We ran r²SCAN with HSE06 band edges on substitutional Mn on the Ta site in M'-LuTaO4 (in the growth regime where the defect forms most readily) (remark: further charges may be stable) and found that its defect formation energy E^f for a mid-gap Fermi level is 0.76 eV. When Cmcm ZrSi2(010) on I41/a BaAu2O4(112) is calculated with r²SCAN+rVV10, the interface dipole (ID) is -1.09 eV. When Cs2NiI4 (space group P4/mmm) is calculated with r²SCAN+U+rVV10, the E above hull is 138 meV per atom, the calculated density is 3.94 g/cm^3 and the ΔE_f with SOC is -1.001 eV/atom. We ran r²SCAN+U on NiIrF6 (space group R-3) and found that its V_zz at the Ni nucleus is -0.046 ×10²¹ V/m², its magnitude of C_Q(Ni) is 0.181 MHz, its highest ν_NQR(Ni) is 0.090 MHz, its V_zz at the Ir nucleus is 44.1 ×10²¹ V/m² and its (V_xx − V_yy)/V_zz at the Ir site is 0.00. We ran r²SCAN+rVV10 on Na2CdIrCl8 (space group P2/m) and found that its magnitude of the spin contribution to the iridium magnetic moment in the presence of SOC is 0.05 μ_B. We ran r2SCAN meta-GGA on Gd2YIrAu2In3 (space group Amm2) and found that its (V_xx − V_yy)/V_zz at the Gd site is 0.82. We ran r2SCAN meta-GGA on Hf5TiFe4 (space group P4/mmm) and found that its E above hull is 78 meV per atom, its cohesion energy is 5.60 eV/atom, its N(E_F) is 0.39 per eV per atom, its band-structure Sommerfeld coefficient γ_band is 9.2 mJ/(mol K²), its calculated density is 11.79 g/cm^3 and its ΔE_f with SOC is -0.095 eV/atom. When Sc8IrCu2 (space group C2/m) is calculated with r2SCAN meta-GGA, the V_zz at the Ir nucleus is -11.7 ×10²¹ V/m², the (V_xx − V_yy)/V_zz at the Ir site is 0.90, the magnitude of C_Q(Ir) is 230 MHz and the highest ν_NQR(Ir) is 130 MHz. When Sc4AuAlC2 (space group P-6m2) is calculated with r2SCAN meta-GGA, the V_zz at the Au nucleus is 10.8 ×10²¹ V/m², the (V_xx − V_yy)/V_zz at the Au site is 0.00, the magnitude of C_Q(Au) is 142 MHz and the highest ν_NQR(Au) is 71.1 MHz. We ran r2SCAN meta-GGA on Hf5Co2Au (space group I4/mcm) and found that its magnitude of C_Q(Au) is 48.0 MHz and its highest ν_NQR(Au) is 24.0 MHz. When the 197Au Mössbauer spectrum of Rb4AuHCl2 (space group P2/m) is calculated with r²SCAN+rVV10, the Mössbauer quadrupole splitting of gold is 0.17 mm/s, the V_zz at the Au nucleus is 1.55 ×10²¹ V/m² and the (V_xx − V_yy)/V_zz at the Au site is 0.38. When MnRhPt2 (space group Cmmm) is calculated with r²SCAN + SOC, the Mn orbital magnetic moment (spin quantization axis along a) is 0.035 μ_B, the Rh orbital magnetic moment (spin quantization axis along a) is 0.008 μ_B, the Mn orbital magnetic moment (spin quantization axis along b) is 0.023 μ_B and the Rh orbital magnetic moment (spin quantization axis along b) is 0.012 μ_B.